KBiF4 [I41/amd] by GGA-PBEsol -> elastic constant C13 47.32 GPa, elastic constant C33 120.1 GPa, elastic constant C44 25.45 GPa, νH 0.326, polycrystalline longitudinal elastic wave velocity vl 4.188 km s⁻¹, transverse wave speed cT in a polycrystalline solid 2.131 km s⁻¹
CuRbS [P6_3/mmc] by HSE03 -> elastic constant C13 14.95 GPa, elastic constant C33 61.82 GPa, elastic constant C44 18.17 GPa, νH 0.239, polycrystalline longitudinal elastic wave velocity vl 4.217 km s⁻¹, transverse wave speed cT in a polycrystalline solid 2.470 km s⁻¹
BiLi2NaBr6 [R-3] by GGA-PBEsol -> elastic constant C13 6.89 GPa, elastic constant C33 15.93 GPa, elastic constant C44 5.71 GPa, νH 0.259, polycrystalline longitudinal elastic wave velocity vl 2.403 km s⁻¹, transverse wave speed cT in a polycrystalline solid 1.371 km s⁻¹
ZnAu2Ti [P4/mmm] by GGA-PBEsol -> elastic constant C13 141.4 GPa, elastic constant C33 174.1 GPa, elastic constant C44 78.57 GPa, ħω_p (directional average) 6.255 eV, in-plane Drude plasma frequency 6.699 eV, mean ρ0 × λ over crystal directions 7.716 10⁻¹⁶ Ω m²
BiCaAsO6 [P312] by DFT-LDA -> elastic constant C13 61.31 GPa, elastic constant C33 120.3 GPa, elastic constant C44 49.17 GPa, νH 0.293, polycrystalline longitudinal elastic wave velocity vl 5.501 km s⁻¹, transverse wave speed cT in a polycrystalline solid 2.974 km s⁻¹
CuLiH [P4/mmm] by GGA-PBEsol -> elastic constant C13 39.04 GPa, elastic constant C33 75.93 GPa, elastic constant C44 39.08 GPa, ħω_p (directional average) 6.917 eV, in-plane Drude plasma frequency 7.367 eV, unscreened plasma frequency along c 5.917 eV
Cu3WTi4 [P4/mmm] by r²SCAN -> elastic constant C13 117.2 GPa, elastic constant C33 186.9 GPa, elastic constant C44 65.21 GPa, maximum site-projected spin moment 0.806 μB, νH 0.336, polycrystalline longitudinal elastic wave velocity vl 5.269 km s⁻¹
Zn5Se2Te3 [I-4m2] by GGA-PBEsol -> elastic constant C13 44.44 GPa, elastic constant C33 75.13 GPa, elastic constant C44 34.10 GPa, νH 0.300, polycrystalline longitudinal elastic wave velocity vl 3.990 km s⁻¹, transverse wave speed cT in a polycrystalline solid 2.131 km s⁻¹